Computed values

* Na and In co-doped wurtzite ZnO (25% and 25% of cation sites, respectively), σ = 0, single SQS configuration, Zn$_{24}$Na$_{12}$In$_{12}$O$_{48}$: hybrid DFT (HSE06) (remark: the same calculation in r2SCAN+rVV10 missed its lab check) optical permittivity perpendicular to c 3.59, optical permittivity along c 3.64